crystal  symmetry  system  functional  remark  result
α-quartz SiO₂  P3₂21, No. 154  Ga-for-Si substitution, net spin 2 μB at charge +1 and 1 μB at charge 0, in a metastable form at charge 0  HISS  such values missed their lab check  ħω_eff, charge state q = +1, along the +1/0 configuration coordinate 37 meV; energy released on relaxing charge state 0 from the equilibrium geometry of charge state +1 to its own 1.65 eV; Huang–Rhys factor in charge state 0, starting from the geometry of charge state +1 30; ħω_eff, charge state q = 0, along the +1/0 configuration coordinate 48 meV; PL FWHM (0 K, electron capture, initial charge +1) 0.71 eV
monoclinic ordered Hf₀.₅Zr₀.₅O₂  Pc, No. 7  Pt-for-Hf substitution, net spin 1 μB at charge +1 and 0 μB at charge 0  DFT-r2SCAN  such values missed their lab check  ħω_eff, charge state q = +1, along the +1/0 configuration coordinate 33 meV; energy released on relaxing charge state 0 from the equilibrium geometry of charge state +1 to its own 0.84 eV; Huang–Rhys factor in charge state 0, starting from the geometry of charge state +1 19; ħω_eff, charge state q = 0, along the +1/0 configuration coordinate 35 meV; PL FWHM (0 K, electron capture, initial charge +1) 0.49 eV
monoclinic ZrO2  P21/c  Ru on Zr's site, net spin 2 μB at charge +2 and 3 μB at charge +1  DD-r²SCAN  the spin is unsure; a lower electronic state was found; such values missed their lab check  ħω_eff, charge state q = +2, along the +2/+1 configuration coordinate 34 meV; energy released on relaxing charge state +1 from the equilibrium geometry of charge state +2 to its own 1.57 eV; Huang–Rhys factor in charge state +1, starting from the geometry of charge state +2 53; ħω_eff, charge state q = +1, along the +2/+1 configuration coordinate 26 meV; PL FWHM (0 K, electron capture, initial charge +2) 0.57 eV
wurtzite GaN  P6₃mc, No. 186  Cd-for-Ga substitution paired with a Si-for-Ga substitution, net spin 1 μB at charge +1 and 0 μB at charge 0  DD-r²SCAN  such values missed their lab check  ħω_eff, charge state q = +1, along the +1/0 configuration coordinate 31 meV; energy released on relaxing charge state 0 from the equilibrium geometry of charge state +1 to its own 0.53 eV; Huang–Rhys factor in charge state 0, starting from the geometry of charge state +1 12; ħω_eff, charge state q = 0, along the +1/0 configuration coordinate 37 meV; PL FWHM (0 K, electron capture, initial charge +1) 0.40 eV
monoclinic HfO₂  P2₁/c, No. 14  Ti-for-Hf substitution, net spin 1 μB at charge +1 and 0 μB at charge 0  DD-r²SCAN  such values missed their lab check  ħω_eff, charge state q = +1, along the +1/0 configuration coordinate 31 meV; energy released on relaxing charge state 0 from the equilibrium geometry of charge state +1 to its own 1.41 eV; Huang–Rhys factor in charge state 0, starting from the geometry of charge state +1 37; ħω_eff, charge state q = 0, along the +1/0 configuration coordinate 33 meV; PL FWHM (0 K, electron capture, initial charge +1) 0.57 eV
monoclinic InGaZnO₄  P2/m, No. 10  vacant In site, with its cations ordered, on the In site with 6 O neighbours at a mean 2.19 Å, net spin 1 μB at charge -2 and 0 μB at charge -3  DFT-r2SCAN  such values missed their lab check  ħω_eff, charge state q = -2, along the -2/-3 configuration coordinate 28 meV; energy released on relaxing charge state -3 from the equilibrium geometry of charge state -2 to its own 0.39 eV; Huang–Rhys factor in charge state -3, starting from the geometry of charge state -2 7.5; ħω_eff, charge state q = -3, along the -2/-3 configuration coordinate 34 meV; PL FWHM (0 K, electron capture, initial charge -2) 0.36 eV
beta-Si₃N₄  P6₃/m, No. 176  Cr-for-Si substitution, net spin 1 μB at charge +1 and 2 μB at charge 0  DFT-r2SCAN  such values missed their lab check  ħω_eff, charge state q = +1, along the +1/0 configuration coordinate 70 meV; energy released on relaxing charge state 0 from the equilibrium geometry of charge state +1 to its own 0.61 eV; Huang–Rhys factor in charge state 0, starting from the geometry of charge state +1 7.1; ħω_eff, charge state q = 0, along the +1/0 configuration coordinate 73 meV; PL FWHM (0 K, electron capture, initial charge +1) 0.57 eV
4H-SiC  P63mc  Be on Si's site, on the hexagonal site of Si, net spin 2 μB at charge 0 and 1 μB at charge -1  DFT-r2SCAN  the spin is unsure; such values missed their lab check  ħω_eff, charge state q = 0, along the 0/-1 configuration coordinate 30 meV; energy released on relaxing charge state -1 from the equilibrium geometry of charge state 0 to its own 0.26 eV; Huang–Rhys factor in charge state -1, starting from the geometry of charge state 0 3.4; ħω_eff, charge state q = -1, along the 0/-1 configuration coordinate 64 meV; PL FWHM (0 K, electron capture, initial charge 0) 0.37 eV
sapphire (Al₂O₃)  -  Ir-for-Al substitution, net spin 3 μB at charge +3 and 2 μB at charge +2  DFT-r2SCAN  one charge would lose its carrier to a band; such values missed their lab check  ħω_eff, charge state q = +3, along the +3/+2 configuration coordinate 63 meV; energy released on relaxing charge state +2 from the equilibrium geometry of charge state +3 to its own 0.82 eV; Huang–Rhys factor in charge state +2, starting from the geometry of charge state +3 10; ħω_eff, charge state q = +2, along the +3/+2 configuration coordinate 67 meV; PL FWHM (0 K, electron capture, initial charge +3) 0.63 eV
wurtzite ZnO  P63mc  Li on Zn's site, net spin 1 μB at charge 0 and 0 μB at charge -1  DD-r²SCAN  this level is far from its measurements; such values missed their lab check  ħω_eff, charge state q = 0, along the 0/-1 configuration coordinate 24 meV; energy released on relaxing charge state -1 from the equilibrium geometry of charge state 0 to its own 1.19 eV; Huang–Rhys factor in charge state -1, starting from the geometry of charge state 0 32; ħω_eff, charge state q = -1, along the 0/-1 configuration coordinate 34 meV; PL FWHM (0 K, electron capture, initial charge 0) 0.49 eV
α-Ge  -  substitutional S impurity, net spin 1 μB at charge +1 and 0 μB at charge 0  DD-r²SCAN  it has rearranged away from the named sites; one vibration describes it poorly; such values missed their lab check  ħω_eff, charge state q = +1, along the +1/0 configuration coordinate 16 meV; Huang–Rhys factor in charge state 0, starting from the geometry of charge state +1 3.8; ħω_eff, charge state q = 0, along the +1/0 configuration coordinate 14 meV
CuAu-I ordered In₀.₅Ga₀.₅As  -  vacant In site, net spin 1 μB at charge 0 and 2 μB at charge -1  HISS  one vibration describes it poorly; such values missed their lab check  ħω_eff, charge state q = 0, along the 0/-1 configuration coordinate 8 meV; Huang–Rhys factor in charge state -1, starting from the geometry of charge state 0 59; ħω_eff, charge state q = -1, along the 0/-1 configuration coordinate 9 meV; PL FWHM (0 K, electron capture, initial charge 0) 0.16 eV